{"formula": "trigonal manganese palladium fluoride (MnPd2F6)", "sg": "P312, trigonal", "xc": "r²SCAN+U", "calculated density [g/cm3]": 5.26, "formation energy ΔEcp relative to the most competing phases [meV per atom]": 40}
{"formula": "orthorhombic barium silver telluride (BaAg2Te2)", "sg": "Pnma, orthorhombic", "xc": "r²SCAN+rVV10", "calculated density [g/cm3]": 6.81, "formation energy ΔEcp relative to the most competing phases [meV per atom]": -23, "cohesive energy [eV atom⁻¹]": 3.63}
{"formula": "trigonal AlCrO4H2", "sg": "P3m1, trigonal", "xc": "r²SCAN+rVV10", "calculated density [g/cm3]": 3.69, "cohesive energy [eV atom⁻¹]": 5.18}
{"formula": "tetragonal yttrium platinum arsenide (Y7Pt8As5)", "sg": "P4/mmm, tetragonal", "xc": "DFT (r2SCAN)", "calculated density [g/cm3]": 10.47, "cohesive energy [eV atom⁻¹]": 5.75, "DOS at the Fermi level [per eV per atom]": 0.19}
{"formula": "wurtzite-stannite SnHgAg2S4", "xc": "r²SCAN+rVV10", "calculated density [g/cm3]": 5.67, "formation energy ΔEcp relative to the most competing phases [meV per atom]": 17, "cohesive energy [eV atom⁻¹]": 3.15, "measured": "SnHgAg2S4 (orthorhombic): density 5.774 g/cm³ (calculated from lattice parameters, X-ray)"}
{"formula": "monoclinic sodium antimonide (NaSb)", "sg": "P21/c, monoclinic", "xc": "DFT (PBE)", "calculated density [g/cm3]": 3.94, "formation energy ΔEcp relative to the most competing phases [meV per atom]": -20, "cohesive energy [eV atom⁻¹]": 2.22, "measured": "density 4.03 g/cm³ (monoclinic, calculated from crystal structure)"}
{"formula": "YPt2Al", "sg": "R-3m", "xc": "DFT (r2SCAN)", "calculated density [g/cm3]": 11.01, "cohesive energy [eV atom⁻¹]": 5.96, "DOS at the Fermi level [per eV per atom]": 0.50}
{"formula": "tetragonal cesium iridium oxide (Cs3IrO5)", "sg": "P4/mbm, tetragonal", "xc": "DFT (r2SCAN)", "calculated density [g/cm3]": 5.33, "cohesive energy [eV atom⁻¹]": 3.66}